First-principles data

When the reaction [C11H19O2]* + MoCl5 → Cl* + [C11H19O2]MoCl4 at a full inhibitor layer of 2,2,6,6-tetramethyl-3,5-heptanedione (enol) (bound by Hthd + OH* → C11H19O2* + H2O; 1.4 per nm²) on a-SiO₂ (4.1 OH/nm²) (1.45 nm² cell, gas at 10 Pa) is calculated with transition-state theory on rev-vdW-DF2//r²SCAN+rVV10 (remark: not checked against measurements; from a constrained structure, not a true saddle; one patch of a glass that a learned potential made; the reference layer relaxed to a lower form; the slab has a lower form; with estimated vibrations), the log10 k_fwd (k_fwd in s⁻¹, adsorbed reactant) at 400 °C is -17.2.